Relaxed structures from a DFT study of C on Ge's site at the Lomer edge dislocation in Ge (Fd-3m)

They can include metastable forms and reference structures, such as a clean host or a free molecule. Learned potentials proposed many of the starting structures, and made any amorphous part.

The defect in the dipole's cell (CGe559), relaxed in r2SCAN:
560
Lattice="19.962 -20.1924 -2.0262 19.9653 20.1924 1.9898 0 0 16.0607" pbc="T T T"
Ge 30.602 -4.595 -0.307
Ge 28.588 -6.251 -0.08
Ge 32.625 -6.248 -0.083
Ge 27.938 -0.642 -0.079
Ge 33.291 -0.636 -0.086
Ge 20.037 -18.039 -0.021
Ge 18.153 -16.562 -0.024
Ge 22.144 -16.591 -0.022
Ge 20.485 -12.273 -0.019
Ge 24.499 -12.268 -0.023
Ge 16.584 -12.212 -0.014
Ge 12.656 -12.09 -0.013
Ge 10.643 -10.765 -0.01
Ge 14.659 -10.766 -0.014
Ge 18.556 -10.793 -0.016
Ge 22.495 -10.821 -0.022
Ge 26.568 -10.843 -0.026
Ge 8.646 -6.771 -0.009
Ge 12.641 -6.77 -0.012
Ge 16.518 -6.606 -0.014
Ge 20.396 -6.49 -0.02
Ge 24.429 -6.451 -0.024
Ge 10.643 -5.472 -0.01
Ge 6.781 -5.262 -0.008
Ge 14.507 -5.262 -0.011
Ge 18.358 -5.056 -0.016
Ge 22.34 -5.035 -0.019
Ge 26.406 -4.962 -0.031
Ge 34.808 -4.96 -0.04
Ge 9.397 -1.307 -0.01
Ge 11.891 -1.308 -0.009
Ge 5.628 -0.821 -0.005
Ge 15.66 -0.82 -0.015
Ge 1.59 -0.748 -0.004
Ge 19.7 -0.75 -0.018
Ge 23.754 -0.705 -0.027
Ge 37.467 -0.701 -0.043
Ge 30.609 -3.228 1.89
Ge 19.676 -19.446 1.988
Ge 22.33 -15.156 1.986
Ge 18.347 -15.141 1.986
Ge 20.386 -13.702 1.987
Ge 24.421 -13.735 1.984
Ge 16.514 -13.585 1.993
Ge 10.644 -9.428 1.997
Ge 14.66 -9.425 1.994
Ge 18.558 -9.398 1.992
Ge 22.5 -9.367 1.985
Ge 26.585 -9.317 1.967
Ge 30.608 -9.317 1.972
Ge 8.63 -8.103 1.999
Ge 12.656 -8.101 1.996
Ge 16.586 -7.978 1.994
Ge 20.488 -7.918 1.989
Ge 24.502 -7.915 1.982
Ge 28.605 -7.782 1.95
Ge 10.643 -4.17 1.998
Ge 6.868 -3.9 1.999
Ge 14.42 -3.9 1.997
Ge 18.175 -3.638 1.991
Ge 22.163 -3.599 1.987
Ge 26.285 -3.496 1.976
Ge 34.933 -3.496 1.968
Ge 8.87 -2.595 1.998
Ge 12.416 -2.597 1.999
Ge 5.187 -2.218 2.002
Ge 16.1 -2.217 1.994
Ge 20.055 -2.155 1.992
Ge 24.083 -2.116 1.985
Ge 37.134 -2.114 1.968
Ge 28.262 -1.974 1.982
Ge 32.957 -1.972 1.972
Ge 8.271 1.974 2.001
Ge 13.018 1.974 1.995
Ge 4.099 2.114 2.004
Ge 17.191 2.113 1.991
Ge 21.217 2.151 1.986
Ge 25.18 2.192 1.967
Ge 36.041 2.198 1.957
Ge 28.835 2.587 1.978
Ge 32.386 2.587 1.978
Ge 10.643 3.244 1.998
Ge 6.299 3.499 2.001
Ge 14.989 3.498 1.995
Ge 19.109 3.6 1.991
Ge 23.101 3.627 1.982
Ge 26.837 3.898 1.98
Ge 34.382 3.9 1.976
Ge 30.61 4.161 1.973
Ge 8.62 7.834 1.999
Ge 12.671 7.834 1.996
Ge 16.754 7.924 1.994
Ge 20.769 7.919 1.989
Ge 24.669 7.978 1.984
Ge 28.598 8.1 1.981
Ge 10.645 9.345 1.996
Ge 14.683 9.35 1.995
Ge 18.757 9.37 1.992
Ge 22.697 9.399 1.985
Ge 26.593 9.424 1.983
Ge 24.735 13.585 1.983
Ge 16.825 13.741 1.992
Ge 20.856 13.702 1.988
Ge 22.894 15.135 1.987
Ge 18.912 15.158 1.99
Ge 30.608 -4.769 3.941
Ge 20.042 -18.038 3.997
Ge 18.163 -16.554 3.997
Ge 22.148 -16.589 3.995
Ge 20.485 -12.273 3.996
Ge 24.505 -12.259 3.987
Ge 16.584 -12.213 4.001
Ge 12.655 -12.093 4.003
Ge 10.644 -10.765 4.005
Ge 14.659 -10.767 4.001
Ge 18.557 -10.793 3.999
Ge 22.496 -10.819 3.993
Ge 26.577 -10.827 3.981
Ge 8.646 -6.772 4.007
Ge 12.64 -6.77 4.003
Ge 16.517 -6.607 4.001
Ge 20.394 -6.49 3.996
Ge 24.429 -6.448 3.99
Ge 28.562 -6.299 3.981
Ge 32.655 -6.299 3.979
Ge 10.642 -5.473 4.005
Ge 6.781 -5.263 4.006
Ge 14.505 -5.263 4.004
Ge 18.355 -5.056 3.999
Ge 22.336 -5.033 3.995
Ge 26.403 -4.953 3.988
Ge 34.813 -4.953 3.979
Ge 9.397 -1.307 4.006
Ge 11.89 -1.307 4.006
Ge 5.632 -0.82 4.01
Ge 15.654 -0.818 4.001
Ge 1.599 -0.746 4.012
Ge 19.689 -0.746 3.998
Ge 23.734 -0.699 3.993
Ge 37.485 -0.697 3.976
Ge 27.836 -0.561 3.989
Ge 33.384 -0.56 3.98
Ge 7.862 0.558 4.009
Ge 13.425 0.559 4.003
Ge 3.756 0.696 4.012
Ge 17.531 0.697 3.999
Ge 21.576 0.745 3.995
Ge 25.611 0.815 3.99
Ge 35.609 0.817 3.978
Ge 29.365 1.308 3.989
Ge 31.855 1.308 3.988
Ge 10.645 4.782 4.005
Ge 6.434 4.963 4.008
Ge 14.856 4.962 4.002
Ge 18.923 5.036 3.998
Ge 22.907 5.049 3.99
Ge 26.749 5.26 3.988
Ge 34.47 5.262 3.984
Ge 30.61 5.466 3.981
Ge 8.592 6.315 4.006
Ge 12.696 6.315 4.004
Ge 16.829 6.457 4.001
Ge 20.867 6.489 3.996
Ge 24.739 6.606 3.991
Ge 28.614 6.767 3.987
Ge 32.605 6.769 3.983
Ge 18.754 10.824 3.998
Ge 22.695 10.795 3.993
Ge 26.593 10.765 3.991
Ge 14.669 10.876 3.988
Ge 24.668 12.213 3.991
Ge 16.75 12.277 3.999
Ge 20.764 12.274 3.995
Ge 12.647 12.412 3.974
Ge 19.092 16.594 3.997
Ge 23.078 16.553 3.994
Ge 21.198 18.037 3.994
Ge 19.676 -19.446 6.005
Ge 22.334 -15.151 6.002
Ge 18.348 -15.14 6.009
Ge 20.388 -13.701 6.004
Ge 24.428 -13.726 5.998
Ge 16.515 -13.585 6.009
Ge 10.643 -9.428 6.013
Ge 14.659 -9.426 6.009
Ge 18.558 -9.398 6.007
Ge 22.5 -9.366 6.001
Ge 26.575 -9.332 5.997
Ge 30.609 -9.325 5.995
Ge 8.63 -8.103 6.014
Ge 12.655 -8.102 6.011
Ge 16.585 -7.979 6.009
Ge 20.487 -7.918 6.004
Ge 24.501 -7.914 5.999
Ge 28.587 -7.814 5.996
Ge 10.643 -4.171 6.013
Ge 6.869 -3.901 6.014
Ge 14.419 -3.901 6.011
Ge 18.172 -3.639 6.006
Ge 22.156 -3.599 6.002
Ge 26.271 -3.495 5.998
Ge 34.948 -3.495 5.99
Ge 30.61 -3.237 5.995
Ge 8.871 -2.595 6.013
Ge 12.416 -2.597 6.013
Ge 5.189 -2.217 6.018
Ge 16.098 -2.216 6.008
Ge 20.05 -2.154 6.006
Ge 24.074 -2.113 6.003
Ge 37.143 -2.112 5.986
Ge 28.242 -1.972 5.998
Ge 32.976 -1.971 5.99
Ge 8.272 1.975 6.016
Ge 13.016 1.975 6.011
Ge 4.102 2.115 6.02
Ge 17.187 2.115 6.007
Ge 21.211 2.153 6.004
Ge 25.162 2.211 6.001
Ge 36.057 2.213 5.988
Ge 28.839 2.598 5.994
Ge 32.381 2.597 5.994
Ge 10.643 3.246 6.014
Ge 6.301 3.501 6.017
Ge 14.986 3.5 6.011
Ge 19.103 3.603 6.008
Ge 23.09 3.636 6.003
Ge 26.835 3.9 5.997
Ge 34.383 3.902 5.992
Ge 30.61 4.173 5.994
Ge 8.621 7.839 6.012
Ge 12.67 7.839 6.009
Ge 16.748 7.932 6.005
Ge 20.769 7.918 6.003
Ge 24.669 7.977 5.999
Ge 28.599 8.098 5.996
Ge 10.645 9.351 6.009
Ge 14.675 9.365 6.002
Ge 18.756 9.372 6.006
Ge 22.697 9.399 6
Ge 26.594 9.423 5.998
Ge 24.736 13.585 5.998
Ge 16.826 13.744 6.007
Ge 20.858 13.702 6.004
Ge 22.897 15.135 6.001
Ge 18.917 15.16 6.004
Ge 20.039 -18.038 8.013
Ge 18.155 -16.561 8.018
Ge 22.146 -16.589 8.008
Ge 20.487 -12.271 8.012
Ge 24.505 -12.259 8.01
Ge 16.585 -12.212 8.016
Ge 12.656 -12.09 8.019
Ge 10.644 -10.764 8.021
Ge 14.66 -10.765 8.017
Ge 18.557 -10.793 8.015
Ge 22.497 -10.818 8.009
Ge 26.576 -10.827 8.013
Ge 8.646 -6.771 8.022
Ge 12.64 -6.77 8.019
Ge 16.517 -6.607 8.016
Ge 20.394 -6.49 8.011
Ge 24.429 -6.448 8.008
Ge 28.562 -6.299 8.011
Ge 32.656 -6.298 8.009
Ge 10.642 -5.473 8.02
Ge 6.782 -5.263 8.022
Ge 14.505 -5.263 8.019
Ge 18.355 -5.056 8.013
Ge 22.336 -5.033 8.01
Ge 26.403 -4.953 8.008
Ge 34.814 -4.953 8.001
Ge 30.608 -4.77 8.049
Ge 9.397 -1.307 8.02
Ge 11.89 -1.308 8.02
Ge 5.633 -0.82 8.025
Ge 15.654 -0.819 8.016
Ge 1.6 -0.746 8.028
Ge 19.689 -0.746 8.014
Ge 23.733 -0.699 8.013
Ge 37.486 -0.697 7.996
Ge 27.835 -0.56 8.006
Ge 33.385 -0.558 7.998
Ge 7.862 0.559 8.024
Ge 13.425 0.559 8.018
Ge 3.756 0.696 8.027
Ge 17.531 0.697 8.015
Ge 21.576 0.745 8.012
Ge 25.61 0.815 8.011
Ge 35.61 0.818 7.999
Ge 29.365 1.308 8
Ge 31.855 1.309 8
Ge 10.645 4.785 8.021
Ge 6.436 4.966 8.024
Ge 14.854 4.965 8.018
Ge 18.92 5.04 8.015
Ge 22.907 5.049 8.015
Ge 26.749 5.261 8.005
Ge 34.47 5.262 8
Ge 30.61 5.467 8.008
Ge 8.594 6.32 8.022
Ge 12.695 6.32 8.02
Ge 16.824 6.466 8.017
Ge 20.866 6.491 8.014
Ge 24.738 6.607 8.007
Ge 28.614 6.768 8.006
Ge 32.605 6.77 8.002
Ge 18.754 10.825 8.014
Ge 22.695 10.795 8.008
Ge 26.593 10.765 8.005
Ge 14.68 10.861 8.018
Ge 24.668 12.213 8.006
Ge 16.752 12.278 8.016
Ge 20.765 12.274 8.01
Ge 12.666 12.379 8.02
Ge 19.098 16.593 8.013
Ge 23.081 16.553 8.009
Ge 21.203 18.038 8.009
Ge 19.664 -19.447 10.02
Ge 22.33 -15.156 10.016
Ge 18.349 -15.138 10.021
Ge 20.388 -13.7 10.018
Ge 24.422 -13.734 10.013
Ge 16.514 -13.584 10.024
Ge 10.644 -9.427 10.028
Ge 14.66 -9.424 10.025
Ge 18.558 -9.397 10.022
Ge 22.5 -9.366 10.017
Ge 26.585 -9.317 10.027
Ge 30.608 -9.316 10.018
Ge 8.63 -8.102 10.03
Ge 12.656 -8.101 10.027
Ge 16.586 -7.978 10.024
Ge 20.489 -7.918 10.02
Ge 24.503 -7.915 10.016
Ge 28.604 -7.782 10.041
Ge 10.643 -4.17 10.028
Ge 6.868 -3.9 10.03
Ge 14.42 -3.9 10.026
Ge 18.175 -3.638 10.021
Ge 22.162 -3.6 10.018
Ge 26.284 -3.497 10.02
Ge 34.935 -3.496 10.012
Ge 8.87 -2.595 10.028
Ge 12.416 -2.597 10.028
Ge 5.187 -2.218 10.032
Ge 16.1 -2.217 10.023
Ge 20.054 -2.156 10.021
Ge 24.083 -2.116 10.02
Ge 37.134 -2.114 10.004
Ge 28.258 -1.972 10.014
Ge 32.959 -1.972 10.006
Ge 8.271 1.975 10.031
Ge 13.018 1.975 10.025
Ge 4.1 2.115 10.035
Ge 17.19 2.115 10.022
Ge 21.216 2.152 10.021
Ge 25.179 2.194 10.034
Ge 36.042 2.197 10.021
Ge 28.834 2.588 10.011
Ge 32.386 2.588 10.01
Ge 10.643 3.245 10.028
Ge 6.3 3.501 10.031
Ge 14.989 3.5 10.025
Ge 19.107 3.602 10.021
Ge 23.1 3.628 10.024
Ge 26.837 3.899 10.013
Ge 34.382 3.9 10.009
Ge 30.61 4.161 10.016
Ge 8.622 7.839 10.032
Ge 12.67 7.839 10.03
Ge 16.748 7.933 10.028
Ge 20.768 7.92 10.02
Ge 24.668 7.979 10.015
Ge 28.597 8.101 10.013
Ge 10.645 9.351 10.033
Ge 14.675 9.366 10.034
Ge 18.755 9.373 10.023
Ge 22.696 9.4 10.016
Ge 26.593 9.425 10.014
Ge 24.736 13.585 10.013
Ge 16.826 13.743 10.025
Ge 20.858 13.702 10.019
Ge 22.897 15.135 10.016
Ge 18.917 15.16 10.02
Ge 30.609 -3.222 10.098
Ge 20.037 -18.041 12.026
Ge 18.158 -16.557 12.027
Ge 22.144 -16.591 12.023
Ge 20.485 -12.272 12.027
Ge 24.499 -12.268 12.021
Ge 16.584 -12.212 12.031
Ge 12.656 -12.089 12.033
Ge 10.644 -10.764 12.036
Ge 14.66 -10.765 12.032
Ge 18.556 -10.793 12.03
Ge 22.496 -10.82 12.023
Ge 26.568 -10.842 12.02
Ge 8.645 -6.771 12.038
Ge 12.641 -6.769 12.034
Ge 16.518 -6.606 12.033
Ge 20.396 -6.491 12.027
Ge 24.429 -6.451 12.023
Ge 10.642 -5.472 12.036
Ge 6.78 -5.262 12.037
Ge 14.506 -5.262 12.034
Ge 18.358 -5.056 12.028
Ge 22.34 -5.035 12.025
Ge 26.406 -4.962 12.028
Ge 34.809 -4.959 12.021
Ge 9.396 -1.307 12.035
Ge 11.89 -1.307 12.035
Ge 5.627 -0.82 12.04
Ge 15.659 -0.82 12.031
Ge 1.59 -0.748 12.043
Ge 19.698 -0.749 12.03
Ge 23.751 -0.705 12.033
Ge 37.467 -0.7 12.015
Ge 7.859 0.558 12.038
Ge 13.428 0.558 12.032
Ge 3.75 0.695 12.042
Ge 17.538 0.696 12.029
Ge 21.588 0.742 12.027
Ge 25.653 0.782 12.047
Ge 35.567 0.787 12.034
Ge 29.369 1.304 12.02
Ge 31.85 1.306 12.019
Ge 10.645 4.781 12.036
Ge 6.434 4.963 12.039
Ge 14.857 4.962 12.033
Ge 18.924 5.036 12.029
Ge 22.906 5.052 12.026
Ge 26.749 5.261 12.021
Ge 34.47 5.263 12.016
Ge 30.61 5.469 12.019
Ge 8.593 6.315 12.037
Ge 12.696 6.315 12.035
Ge 16.829 6.457 12.031
Ge 20.866 6.491 12.028
Ge 24.739 6.607 12.022
Ge 28.613 6.769 12.02
Ge 32.606 6.771 12.016
Ge 18.753 10.825 12.031
Ge 22.695 10.796 12.024
Ge 26.592 10.766 12.021
Ge 14.668 10.876 12.049
Ge 24.667 12.214 12.021
Ge 16.75 12.278 12.033
Ge 20.763 12.275 12.026
Ge 19.092 16.594 12.028
Ge 23.078 16.554 12.024
Ge 21.198 18.037 12.024
Ge 28.588 -6.25 12.071
Ge 32.627 -6.247 12.072
Ge 27.934 -0.64 12.074
Ge 33.287 -0.636 12.065
Ge 12.647 12.413 12.067
Ge 30.603 -4.592 12.294
Ge 19.664 -19.448 14.033
Ge 22.329 -15.157 14.032
Ge 18.348 -15.138 14.035
Ge 20.387 -13.701 14.033
Ge 24.421 -13.735 14.029
Ge 16.514 -13.584 14.039
Ge 10.644 -9.427 14.043
Ge 14.66 -9.424 14.04
Ge 18.558 -9.398 14.038
Ge 22.498 -9.368 14.032
Ge 26.567 -9.343 14.028
Ge 30.608 -9.323 14.025
Ge 8.631 -8.102 14.045
Ge 12.656 -8.101 14.042
Ge 16.585 -7.978 14.04
Ge 20.487 -7.919 14.035
Ge 24.499 -7.919 14.03
Ge 28.574 -7.823 14.026
Ge 10.643 -4.171 14.043
Ge 6.866 -3.901 14.045
Ge 14.422 -3.9 14.042
Ge 18.183 -3.64 14.036
Ge 22.186 -3.603 14.033
Ge 26.36 -3.503 14.029
Ge 34.86 -3.497 14.021
C 30.594 -3.385 14.023
Ge 8.87 -2.595 14.043
Ge 12.417 -2.596 14.043
Ge 5.182 -2.217 14.048
Ge 16.106 -2.216 14.039
Ge 20.07 -2.156 14.036
Ge 28.537 -2.175 14.026
Ge 32.687 -2.163 14.02
Ge 24.124 -2.121 14.033
Ge 37.095 -2.116 14.016
Ge 8.271 1.974 14.046
Ge 13.019 1.973 14.04
Ge 4.098 2.113 14.05
Ge 17.192 2.112 14.037
Ge 21.217 2.149 14.034
Ge 25.172 2.197 14.032
Ge 36.049 2.202 14.02
Ge 28.836 2.593 14.026
Ge 32.385 2.593 14.024
Ge 10.643 3.244 14.043
Ge 6.298 3.499 14.046
Ge 14.99 3.498 14.04
Ge 19.109 3.601 14.036
Ge 23.096 3.632 14.033
Ge 26.835 3.898 14.027
Ge 34.384 3.901 14.023
Ge 30.61 4.166 14.025
Ge 8.621 7.834 14.046
Ge 12.671 7.834 14.043
Ge 16.754 7.924 14.039
Ge 20.769 7.919 14.034
Ge 24.669 7.979 14.03
Ge 28.598 8.101 14.027
Ge 10.645 9.345 14.046
Ge 14.683 9.35 14.041
Ge 18.757 9.371 14.037
Ge 22.697 9.4 14.031
Ge 26.593 9.425 14.029
Ge 24.735 13.586 14.029
Ge 16.825 13.742 14.04
Ge 20.856 13.702 14.035
Ge 22.894 15.135 14.031
Ge 18.912 15.159 14.034
Ge 13.428 0.558 16.048
Ge 17.539 0.695 16.044
Ge 21.59 0.742 16.04
Ge 25.657 0.78 16.015
Ge 35.566 0.786 16.004
Ge 29.371 1.302 16.029
Ge 31.852 1.304 16.029
Ge 14.857 4.961 16.048
Ge 18.924 5.035 16.044
Ge 22.906 5.051 16.04
Ge 26.749 5.261 16.034
Ge 34.469 5.263 16.029
Ge 30.611 5.469 16.031
Ge 12.696 6.313 16.05
Ge 16.83 6.456 16.047
Ge 20.866 6.491 16.042
Ge 24.739 6.607 16.037
Ge 28.613 6.769 16.034
Ge 32.606 6.771 16.03
Ge 18.756 10.823 16.045
Ge 22.696 10.795 16.039
Ge 26.593 10.766 16.036
Ge 14.686 10.85 16.048
Ge 24.668 12.213 16.037
Ge 16.753 12.273 16.046
Ge 20.765 12.273 16.041
Ge 19.069 16.591 16.043
Ge 23.07 16.552 16.04
Ge 21.183 18.037 16.04
Ge 7.859 0.558 16.054
Ge 3.75 0.695 16.057
Ge 10.645 4.78 16.051
Ge 6.433 4.962 16.054
Ge 8.592 6.313 16.052
Ge 12.677 12.37 16.051
